Calculated properties

MgCuAl2, slab cut parallel to the (001) plane, around 7 Å in thickness | DFT-LDA | density of states N(E) averaged over approximately EF ± 0.2 eV: 0.475 states/eV per atom